DFT results

Within LDA, Ti-site Nb in Ti2V3Fe (space group R-3m) (doped with 12.5% niobium) is found to have a density of states within about 0.4 eV of the Fermi level of 0.981 states/eV per atom.
La-site Y in La2SnI2 (space group R-3m) (site fraction 1/14) was studied in r²SCAN+D3(BJ), where its substitution energy equals 0.28 eV.
Within r²SCAN+SOC, Sn2GeSi9 (space group P3m1) is found to have a density of states within about 0.4 eV of the Fermi level of 0.083 states/eV per atom.
A (100)-oriented surface of TmFe2Si2 (space group I4/mmm) (t_film = 3.9 Å) was studied in PBEsol, where its magnetic moment equals 0.89 μB per atom.
Within HSE06, Tl-site In (site 1 of 2) in NaLaTl2I6 (space group R3) (doped with 25% indium) (remark: doubtful) is found to have a lattice constant c of 21.99 Å.
Within PBEsol+SOC, the (010) surface of Ga2V2O7 (space group C2/m) (4.3 Å film) (remark: doubtful: it includes the strain energy of another functional's geometry) is found to have a surface energy of 1.06 J/m².
Within PET-OMat-S (machine-learned potential), ordered Ta0.75Nb0.25P (space group Imm2) is found to have a shear modulus (Hill average) of 124.6 GPa, a Young's modulus (Hill average) of 308.6 GPa, a Poisson's ratio (Hill average) of 0.239, a longitudinal speed of sound in a polycrystal of 6.068 km/s, a transverse speed of sound in a polycrystal of 3.555 km/s and an elastic Debye temperature of 465.7 K.
Within r²SCAN+D3(BJ)+SOC, C-site F (next to 2 Hf and 4 Ta) in tetratantalum hafnium pentacarbide (space group I4/m) (site fraction 1/15) is found to have a density of states within about 0.4 eV of the Fermi level of 0.311 states/eV per atom.
Sb-site Si (next to 4 In) in In3Ga3As4Sb2 (space group Pmm2) (site fraction 1/4) was studied in rev-vdW-DF2, where its calculated gap between filled and empty levels equals 0.000 eV.
A neutral vacant Au site in Nb2Ru2Au (space group P4/mbm) (supercell of 30 atoms) was studied in PBEsol, where its density of states within about 0.4 eV of the Fermi level equals 0.697 states/eV per atom.
chromium titanium aluminum carbide (space group P63/mmc) was studied in PBEsol+DMFT, where its largest lasting moment of a d shell in the paramagnet equals 0.785 μB and its largest instantaneous moment of a d shell equals 2.075 μB.
A (001)-oriented surface of Ca2PN3 (space group Cmce) (t_film = 16.8 Å) was studied in r²SCAN+D3(BJ), where its calculated band gap equals 3.01 eV.
Within PBEsol+D3(BJ), Se-site Cl (site 3 of 7) in ordered In0.25Ga0.75Se0.875S0.125 (space group P3m1) (site fraction 1/21) (remark: doubtful) is found to have a net spin moment of the cell of 0.268 μB and a largest spin moment on one atom of 0.048 μB.
O-site Cl (site 2 of 6) in Ca4LaB3O10 (space group Cm) (site fraction 1/20) was studied in PBEsol+D3(BJ) (remark: doubtful: it includes the strain energy of another functional's geometry), where its substitution energy equals 4.92 eV.
ZrReS4 (space group C2/m) was studied in BEEF-vdW, where its density of states within about 0.4 eV of the Fermi level equals 0.434 states/eV per atom.
A (11-20)-oriented surface of LaFe2Si (space group R3m) (t_film = 5.9 Å) was studied in HSE12s, where its magnetic moment equals 1.35 μB per atom.
FeCo2Ni2 (space group P-1) was studied in r2SCAN, where its density of states within about 0.4 eV of the Fermi level equals 0.902 states/eV per atom, its spin polarisation near the Fermi level equals -71.15 % and its largest spin moment on one atom equals 2.827 μB.
Ti2V3Si4 (space group P21/c) was studied in vdW-DF3-opt2, where its density of states within about 0.4 eV of the Fermi level equals 0.551 states/eV per atom.
A (100)-oriented surface of Na2AgCl3 (space group I4/mmm) (t_film = 7.8 Å) was studied in AM05, where its electron affinity equals 2.44 eV.
Within LDA, a (001) thin film of MnAl2Ge (approximately 8 Å thick, indexed in the ordered unit cell, with Tl on the outermost Al sites) is found to have a magnetic moment of 0.54 μB per atom.
A neutral Pt-on-S antisite in SnPt2S2Se4 (space group C2/m) (27-atom cell) was studied in vdW-DF-cx, where its calculated widest gap near the Fermi level equals 0.755 eV and its calculated gap between filled and empty levels equals 0.755 eV.
Within r2SCAN, Ta5VN10 (space group Amm2) is found to have a hole mass (harmonic mean over directions) of 0.514 m_e.
Zr2Mo2C3 (space group R3m) was studied in PBEsol (remark: without LO-TO splitting), where its highest zone-center phonon equals 659 cm⁻¹.
Within HSE06, a (010)-oriented surface of Tl2Cu2ZrS4 (space group C2/m) (t_film = 7.4 Å) is found to have a surface energy of 0.36 J/m².